DFT results

compound, symmetry, system, method, remark, result, experiment
AgAu3Cu2Sn2, "Pm, monoclinic", "V_Ag^0, pure-element reservoirs, 32-atom supercell", AM05, doubtful: it includes the strain energy of another functional's geometry, defect formation energy 0.80 eV, -
AlGa2Mg3, "Ibam, orthorhombic", -, r2SCAN, -, density of states within about 0.4 eV of the Fermi level 0.295 states/eV per atom, -
PbSn3Se4, Cmmm, "neutral O interstitial, 32-atom cell, from the pure elements", LAK, doubtful: it includes the strain energy of another functional's geometry, defect formation energy -1.24 eV, -
GaRuSc, "P-62m, hexagonal", "Ga_Sc^0, pure-element reservoirs, 27-atom supercell", PBEsol, -, defect formation energy 1.58 eV, -
Au2Ge4HfZr, "P4mm, tetragonal", "V_Hf^0, pure-element reservoirs, 32-atom supercell", vdW-DF2, doubtful: it includes the strain energy of another functional's geometry, defect formation energy 1.27 eV, -
Ge3Zr5, "P6_3/mcm, hexagonal", "Si_Ge, 1 in every 12 substituted", r2SCAN, -, density of states within about 0.4 eV of the Fermi level 0.494 states/eV per atom, -
BRu3Ta, "Pm-3m, cubic", "Ru_B^0, 40-atom host supercell", BLYP, -, density of states within about 0.4 eV of the Fermi level 0.501 states/eV per atom, -
Cd2Th, "P6/mmm, hexagonal", "In_Cd, 16.7% In-doped", r2SCAN, -, density of states within about 0.4 eV of the Fermi level 0.734 states/eV per atom, -
Au2Cs3I, "P4/mmm, tetragonal", "V_I^0, 24-atom host supercell", r2SCAN, doubtful, net spin moment of the cell 0.259 μB; largest spin moment on one atom 0.002 μB, -
Hf3Y2Zn2, "R3m, rhombohedral", "Hg_Zn (next to 4 Hf, 4 Y and 3 Zn), 1 in every 8 substituted", r²SCAN+SOC, -, density of states within about 0.4 eV of the Fermi level 0.667 states/eV per atom, -
alpha-cristobalite SiO2, P41212, "(101) surface, 12.3 Å film", r²SCAN+D4, -, calculated band gap 6.42 eV, "bulk SiO2 (quartz, P3121): band gap 9.0 eV (approximate)"
CsRbCdHgSb2, P3m1, "neutral Rb vacancy, 24-atom cell", r²SCAN+D3(BJ)-ATM, doubtful, net spin moment of the cell 0.217 μB; largest spin moment on one atom 0.025 μB, -
HfNbO4, "P-42_1m, tetragonal", "P_O (next to 2 Hf and 1 Nb), 1 in every 16 substituted", r2SCAN, -, lattice constant a 4.947 Å; lattice constant c 6.320 Å; mean distance from the doped site to its 3 nearest neighbours 2.391 Å; change in volume per atom 5.084 %, -
CdHg2S4Sn, "I-4, tetragonal", -, LDA, -, hole mass (harmonic mean over directions) 0.928 m_e, -
LuNb2ScSi2, "P4mm, tetragonal", -, r2SCAN, -, density of states within about 0.4 eV of the Fermi level 0.715 states/eV per atom; energy of mixing from ScNbSi and LuNbSi in the P4/nmm structure 2.954 meV/atom, -
V3MnGa2C2, P3m1, "Pb substituting for Ga (next to 6 Ga and 6 V), 25% Pb", PBEsol, doubtful, lattice constant c 12.59 Å; change in volume per atom 4.899 %, -